1. LiMgCdAlTe4 (I-4), light: 450, lifetime: 1, gap: HSE06, bands: semilocal: HSE06, with r²SCAN's spin-orbit correction calculated cell absorber E_g 2.56 eV
2. ZnAl2Te4 (I-4), light: 450, lifetime: 1, gap: HSE06, bands: semilocal: HSE06, with r²SCAN's spin-orbit correction calculated cell absorber E_g 2.18 eV
3. BiAl3Te3 (C2221), light: 520, lifetime: 1, gap: HSE06, bands: semilocal: HSE06, with r²SCAN's spin-orbit correction calculated cell absorber E_g 1.50 eV
4. HgZn2In4Se9 (P1): HSE06, with r²SCAN's spin-orbit correction calculated cell absorber E_g 1.55 eV
5. Sr4Sb2Te (I-42d), light: 638, lifetime: 1, gap: HSE06, bands: semilocal: HSE06, with r²SCAN's spin-orbit correction calculated cell absorber E_g 1.79 eV
6. CdInSbTe (R3m): HSE06, with r²SCAN's spin-orbit correction calculated cell absorber E_g 0.59 eV
7. HgBeSe2 (I-42d), light: 638, lifetime: 1, gap: HSE06, bands: semilocal: HSE06, with r²SCAN's spin-orbit correction calculated cell absorber E_g 1.82 eV
8. Ca2MgZnAs2Cl2 (R3m): HSE06, with r²SCAN's spin-orbit correction calculated cell absorber E_g 2.09 eV
9. MgIn2Te4 (I-4), light: 520, lifetime: 1, gap: HSE06, bands: semilocal: HSE06, with r²SCAN's spin-orbit correction calculated cell absorber E_g 1.75 eV
10. MgGeP2 (Pna21), light: 450, lifetime: 1, gap: HSE06, bands: semilocal: HSE06, with r²SCAN's spin-orbit correction calculated cell absorber E_g 2.12 eV [experiment: MgGeP2 (sphalerite, F-43m): band gap = 2.0 eV]
11. Ir2Si3Te3 (R-3), light: 520, lifetime: 1, gap: HSE06, bands: semilocal: HSE06, with r²SCAN's spin-orbit correction calculated cell absorber E_g 1.48 eV
12. Zn3TeSe2 (I-4m2), light: lamp, lifetime: 1, gap: HSE06, bands: semilocal: HSE06, with r²SCAN's spin-orbit correction calculated cell absorber E_g 1.90 eV